Simulation summary

At the DFT-r2SCAN level, a Ta substitutional on Hf neighboring a Zr substitutional on Hf in ferroelectric orthorhombic hafnia shows a pair binding energy for (Ta_Hf–Zr_Hf) (q = +1) formed from Ta_Hf (q = +1) + Zr_Hf (q = 0) (energy cost of separating the pair) of 0.02 eV, a pair binding energy for (Ta_Hf–Zr_Hf) (q = 0) formed from Ta_Hf (q = 0) + Zr_Hf (q = 0) (energy cost of separating the pair) of 0.02 eV and a pair binding energy for (Ta_Hf–Zr_Hf) (q = -1) formed from Ta_Hf (q = -1) + Zr_Hf (q = 0) (energy cost of separating the pair) of 0.04 eV.